Formula, Case, Method, Remark, Quadrupole coupling C_Q of ¹⁷O [MHz], Field-gradient asymmetry η
amorphous form of InGaZnO4, "O atom (bonded to 2 In, 1 Ga and 1 Zn at 1.98 to 2.15 Å), pristine, quenched model 1", DFT-r2SCAN, such values missed their lab check; a learned potential made the glass, 1.77, 0.17